Calculated properties

According to DFT (PBEsol), FeNi7 (space group Fm-3m, no. 225) (on the lattice of FePd7) has a magnetization M of 1.02 Bohr magnetons per atom.